Computed values

Formula, Symmetry, Theory, CIE 1976 lightness, Colour parameter a*, CIE b*, Chroma C*
BaZnSi, P63/mmc, r²SCAN, 65, 10, -3, 10
La4ScGa5, P4/mmm, r²SCAN, 83, -1, 1, 2